Compound & Space group & Theory & Result \\
\hline
monoclinic SrZrSi$_{2}$O$_{7}$ & P2$_{1}$/c, no. 14 & HSE06 hybrid DFT & calculated least direct gap 6.74 eV \\
triclinic Y$_{7}$Ta$_{3}$O$_{18}$ & P$\bar{1}$, no. 2 & HSE06 hybrid DFT & calculated least direct gap 4.72 eV \\
trigonal CaSiTeO$_{6}$ & P312, no. 149 & r²SCANh & calculated least direct gap 5.70 eV; density 4.59 g/cm³; energy above competing phases 8 meV/atom \\
monoclinic BeGa$_{2}$O$_{4}$ & P2$_{1}$/m, no. 11 & HSE06 hybrid DFT & calculated least direct gap 4.84 eV \\
tetragonal In$_{2}$SnTe & I$\bar{4}$2d, no. 122 & HSE06 hybrid DFT & calculated least direct gap 0.23 eV; calculated band gap with spin-orbit coupling 0.00 eV; density 5.41 g/cm³; energy above competing phases 16 meV/atom \\
monoclinic Ag$_{2}$HgSnTeS$_{3}$ & Cm, no. 8 & HSE06 hybrid DFT & calculated least direct gap 0.66 eV \\
HgRb2SnTe4 & I-42m & r²SCAN+rVV10 & calculated least direct gap 1.14 eV \\
scheelite gadolinium orthoarsenate & - & HSE06 hybrid DFT & calculated least direct gap 6.09 eV \\